Calculated properties

Y2Ni3Cu(10-10) in No. 194, 4.4 Å thick layer
functional: HSE06
computed electronic band gap: 0.00 eV

CoCuF6 in No. 148, Rh-for-Co substitution, 1/4 substitution
functional: r2SCAN
unit cell dimension a: 4.836 Å
c: 13.31 Å
average bond length at the dopant site (6 nearest neighbors): 1.922 Å
ΔV/V (per-atom volumes): -2.860 %

ordered Cd0.25Zn0.75Te in No. 160, neutral Te-site vacancy (site 1 of 4), 32-atom simulation cell
functional: PBEsol
computed largest eigenvalue gap in the neighborhood of the Fermi level: 0.829 eV
computed energy gap between occupied and unoccupied states: 0.829 eV

ordered Sc0.2In0.8N, (100) slab, thickness ≈ 7 Å, indexed as {310} in the underlying cubic cell, Y substituted for the outermost In
functional: HSE12s
EA: 2.61 eV

HfTi2Fe3Ir2RhGa3 in No. 8
functional: OFR2
computed electronic band gap: 0.00 eV

YSc2Pd4Zn(11-20) in No. 166, 6.8 Å thick layer
functional: r2SCAN+SOC
computed electronic band gap: 0.00 eV

InGaAs2 in Pmc21
functional: r2SCAN
computed largest eigenvalue gap in the neighborhood of the Fermi level: 0.356 eV
computed energy gap between occupied and unoccupied states: 0.356 eV
expt.: Ga0.5In0.5As (alloy): band gap 0.8 eV (polycrystal, 100 K, direct, n = 5e16 to 2.5e18 cm-3, photoconductivity)

Rb2ScInCl6 in R-3, neutral H interstitial, 30-atom cell, from the pure elements
functional: r2SCAN
ΔE_f: 1.49 eV